First-principles data

When substitutional Ag on the Sn site (AgSn) in rutile stannic oxide (space group P42/mnm, no. 136) (charge -1, spin 1, about D2h symmetry, nucleus: Ag with 6 O at 2.12 to 2.14 Å, part of the defect and with the most spin) is calculated with HSE06 (remark: transition-metal guests' couplings missed their lab check; the orbital term is left out, and may be large), the axial ¹⁰⁷Ag hyperfine coupling b (A∥ = a + 2b) is 2.97 MHz.